First-principles data

Task: estimate the DFT-PBEsol result for Fe substituting for Pd (11-fold site) in Pd2Si (P31m) (1 in 18).
Answer: lattice parameter a 6.436 Å, c-axis length 3.463 Å, average of the 11 shortest interatomic distances from the doping site 2.705 Å and relative change in mean atomic volume -0.516 %

Q: What does DFT-PBEsol give for Hg_Ga in CoGaU (#189) (11.1% Hg-doped)?
A: The lattice parameter a is 6.474 Å, the c-axis length is 3.964 Å, the average of the 12 shortest interatomic distances from the doping site is 2.896 Å and the relative change in mean atomic volume is 1.636 %.